First-principles data

Q: What does LAK ΔSCF on r²SCAN geometries give for a Zn atom (neighbours O at 1.79, 1.84 and 1.98 Å; nearest metal Zn at 2.79 Å; 2.36 Å from the defect) at an O vacancy (charge +2; the missing O was bonded to 4 Zn; nearest metals Zn at 2.4 Å, Zn at 2.5 Å, Zn at 2.7 Å, Zn at 2.8 Å and Zn at 3.2 Å) in gallium zinc oxide (amorphous, 1 Ga per 2 Zn) (remark: not checked against measurements; a learned potential made the glass; without the cell's charged background, about 0.2 eV higher per unit of positive charge)?
A: The ΔBE(Zn 2p) relative to the Zn mean in the defect-free film is 0.88 eV.

Q: What does HSE06 ΔSCF on r²SCAN geometries give for a Zn atom (neighbours O at 1.94, 1.94, 1.99 and 2.15 Å; nearest metal Ga at 2.98 Å) in amorphous In-Ga-Zn oxide (In:Ga:Zn = 1:3:2) (defect-free, quenched sample 8) (remark: not checked against measurements; a learned potential made the glass)?
A: The ΔBE(Zn 2p) relative to the Zn mean in the defect-free film is 0.08 eV.

Task: estimate the HSE06 ΔSCF on r²SCAN geometries result for the metal atom (of those within 4 Å) whose 1s level changes most at interstitial H (charge +1) in non-crystalline In–Ga–Zn oxide with [In]:[Ga]:[Zn] = 2:1:3 (remark: not checked against measurements; a learned potential made the glass; without the cell's charged background, about 0.2 eV higher per unit of positive charge; most sites include a lasting rearrangement of the glass).
Answer: Zn 2p BE shift vs. the defect-free film's Zn mean (average of 13 Zn sites) 0.18 eV, minimum Zn 2p core-level shift (CLS) across 13 Zn sites, referenced to the mean Zn binding energy in the defect-free film -0.04 eV, Zn 2p binding energy minus its mean over Zn atoms in the defect-free film, highest of 13 sites where the atom in question is Zn 0.62 eV, Zn 2p BE shift vs. the defect-free film's Zn mean (average of the 9 sites with 4 O as bonded neighbors) 0.22 eV and Zn 2p BE shift vs. the defect-free film's Zn mean (average of the 4 sites with 5 O as bonded neighbors) 0.09 eV

Q: What does HSE06 ΔSCF on r²SCAN geometries give for the nearest metal to an H on metal at an O vacancy holding two H (charge 0) in indium zinc oxide (amorphous, 2 In per 1 Zn) (remark: not checked against measurements; a learned potential made the glass; some sites include a lasting rearrangement of the glass)?
A: The Zn 2p BE shift vs. the defect-free film's Zn mean (average of 4 Zn sites) is 0.17 eV, the minimum Zn 2p core-level shift (CLS) across 4 Zn sites, referenced to the mean Zn binding energy in the defect-free film is 0.03 eV, the Zn 2p binding energy minus its mean over Zn atoms in the defect-free film, highest of 4 sites where the atom in question is Zn is 0.31 eV and the site-to-site variation (1σ) in the Zn 2p core-level shift across the 4 sites where the atom in question is Zn is 0.12 eV.

Task: estimate the r²SCAN ΔSCF result for a Zn atom (neighbours O at 1.95, 1.96 and 1.97 Å; H at 1.85 Å; nearest metal Zn at 3.09 Å; 1.85 Å from the defect) at an O vacancy holding one H (charge +1; as H on metal; the missing O was bonded to 1 In, 1 Ga and 2 Zn; nearest metals In at 2.0 Å, Zn at 2.1 Å, Zn at 2.3 Å, Ga at 2.5 Å and In at 3.6 Å) in non-crystalline In–Ga–Zn oxide with [In]:[Ga]:[Zn] = 3:2:1 (remark: not checked against measurements; a learned potential made the glass; includes a lasting rearrangement of the glass; without the cell's charged background, about 0.2 eV higher per unit of positive charge).
Answer: ΔBE(Zn 2p) relative to the Zn mean in the defect-free film 0.38 eV

Q: What does LAK ΔSCF on r²SCAN geometries give for a Zn atom (with a share of the trapped electrons; neighbours O at 1.89 and 2.11 Å; nearest metal Zn at 2.40 Å; 4.18 Å from the defect) at interstitial H (charge -1; as a hydroxyl; nearest metals Zn at 2.3 Å, Zn at 2.3 Å, Ga at 2.4 Å, Zn at 2.4 Å and Zn at 2.6 Å) in gallium zinc oxide (amorphous, 1 Ga per 5 Zn) (remark: not checked against measurements; a learned potential made the glass; it may ionize in a larger cell; metals trap two of the electrons, and in HSE06 such forms are almost never as stable as charge +1; without the cell's charged background, about 0.2 eV higher per unit of positive charge)?
A: The ΔBE(Zn 2p) relative to the Zn mean in the defect-free film is -0.34 eV.

Q: What does LAK ΔSCF on r²SCAN geometries give for a Zn atom (with a share of the trapped electrons; neighbours O at 1.98, 2.09 and 2.12 Å; nearest metal Zn at 2.55 Å; 1.58 Å from the defect) at an O vacancy (charge 0; the missing O was bonded to 1 In, 1 Ga and 2 Zn; nearest metals Zn at 1.6 Å, Zn at 1.7 Å, In at 2.2 Å, Ga at 2.4 Å and Zn at 2.8 Å) in non-crystalline In–Ga–Zn oxide with [In]:[Ga]:[Zn] = 1:3:6 (remark: not checked against measurements; a learned potential made the glass)?
A: The ΔBE(Zn 2p) relative to the Zn mean in the defect-free film is -0.05 eV.

Q: What does LAK ΔSCF on r²SCAN geometries give for a Zn atom (neighbours O at 1.89, 1.97 and 2.06 Å; H at 1.60 Å; nearest metal Zn at 2.80 Å; 1.6 Å from the defect) at interstitial H (charge -1; as H on metal; nearest metals Zn at 1.6 Å, In at 2.0 Å, Zn at 2.4 Å, Zn at 2.7 Å and Zn at 3.1 Å) in indium zinc oxide (amorphous, 1 In per 1 Zn) (remark: not checked against measurements; a learned potential made the glass; usually not the lowest form at this charge; includes a lasting rearrangement of the glass; without the cell's charged background, about 0.2 eV higher per unit of positive charge)?
A: The ΔBE(Zn 2p) relative to the Zn mean in the defect-free film is -0.19 eV.